1. AgMnSnSe4 [Imma, orthorhombic], Cu-on-Ag substitution (Cu_Ag), 1 out of 4: DFT-PBEsol a-axis lattice constant 7.495 Å, b lattice parameter 7.750 Å, unit-cell edge length c 10.85 Å, average distance from the dopant site to its 4 nearest neighbors 2.421 Å, change in cell volume per atom -1.663 %
2. WMnPd14 [P4/mmm, tetragonal]: DFT-r2SCAN a-axis lattice constant 5.536 Å, unit-cell edge length c 7.768 Å
3. MoAl5 [C2/c, monoclinic]: DFT-r2SCAN a-axis lattice constant 8.492 Å, b lattice parameter 4.901 Å, unit-cell edge length c 9.184 Å
4. Ta3MnIr4 [Cmmm, orthorhombic]: DFT-r2SCAN a-axis lattice constant 7.508 Å, b lattice parameter 8.051 Å, unit-cell edge length c 4.077 Å, D_calc 18.42 g/cc, mean nearest-neighbour (NN) spacing 2.692 Å, mean separation ⟨d⟩ between manganese and its 12 closest neighbors 2.768 Å
5. ordered Ba0.75Sr0.25O [Cmmm, orthorhombic]: DFT-HSE06 a-axis lattice constant 7.702 Å, b lattice parameter 10.88 Å, unit-cell edge length c 3.846 Å, D_calc 5.807 g/cc, mean nearest-neighbour (NN) spacing 2.693 Å, mean separation ⟨d⟩ between barium and its 6 closest neighbors 2.739 Å
6. Nb2Si3C5 [P3m1, trigonal], N-on-C substitution (N_C) (site 3 of 5), 1 out of 20: DFT-r2SCAN a-axis lattice constant 3.169 Å, unit-cell edge length c 13.62 Å, average distance from the dopant site to its 4 nearest neighbors 1.976 Å, change in cell volume per atom -0.425 %
7. wurtzite-stannite Ag2HgSnS4, Se-on-S substitution (Se_S) (site 2 of 3), 1 out of 16: DFT-r2SCAN a-axis lattice constant 8.078 Å, b lattice parameter 7.244 Å, unit-cell edge length c 6.816 Å, average distance from the dopant site to its 4 nearest neighbors 2.638 Å, change in cell volume per atom 0.766 %
8. GaAl2As3 [P3m1, trigonal]: DFT-r2SCAN a-axis lattice constant 4.013 Å, unit-cell edge length c 9.825 Å, D_calc 4.223 g/cc, mean nearest-neighbour (NN) spacing 2.455 Å, minimum atomic pair distance r_min 2.454 Å